DFT results

According to DFT-r2SCAN, La₁₁Ni₄Al₉ [Cmmm] has a N(EF) of 0.59 per eV per atom.
At the DFT-r2SCAN level, TiTaNbMo [Imm2] shows a spectral width of the hyperbolic regime of 0.00 eV and a mean imaginary part of the interband dielectric function from 800 to 2500 nm of 49.
At the r2SCAN+rVV10 level, Tl₂MnTi₂Se₆ [C2/m] shows an electron effective mass me* at 5° from a of 0.62 m_0, an electron effective mass along a direction 5° from the reciprocal axis c* of 1.6 m_0 and a b-axis electron effective mass of 2.2 m_0.
At the r2SCAN+U level, Sr4NiFe3O12 [Im-3m] shows an EFG asymmetry (Fe) of 0.00.
According to DFT-r2SCAN, ScMn₂BC [Cmcm] (remark: metallic, and in good metals electrons carry most of the heat) has a bulk-to-shear modulus ratio of 1.55, a longitudinal sound velocity of 7.65 km s⁻¹, a shear wave velocity of 4.51 km s⁻¹, a mean sound velocity vm of 4.99 km s⁻¹, a θD of 671 K and a lower limit of lattice thermal conductivity of 1.9 W/(m·K).
At the r2SCAN+U shifted to the HSE06 gap level, Mn₂₃FeO₃₂ [P1̄] shows a long-wavelength refractive index of 2.18, an electronic contribution to the dielectric constant of 4.74, an optical constant n at 589 nm of 2.30, a birefringence Δn at long wavelengths of 0.325, a 589 nm birefringence of 0.373 and an optical absorption edge at 1 μm⁻¹ (direct transitions only) of 2.65 eV.
At the DFT-r2SCAN level, Sr₂GaIrO₆ [P2₁/c] shows an average atomic basin volume of strontium from Bader analysis of 15.3 Å³, an average atomic basin volume of gallium from Bader analysis of 6.7 Å³, an average atomic basin volume of iridium from Bader analysis of 10.9 Å³ and an average atomic basin volume of oxygen from Bader analysis of 11.9 Å³.
According to DFT-r2SCAN, Ga₂GeSe₄ [Cccm] has a DOS effective mass md* of the conduction band of 1.1 m_0, an effective conduction band density of states (300 K) of 3e+19 cm⁻³, a gap to the next-higher conduction band of 0.00 eV, a valence-band hole effective mass of 0.66 m_0, a density-of-states mass md* for holes of 1.2 m_0 and an effective density of states for holes at T = 300 K of 3.3e+19 cm⁻³.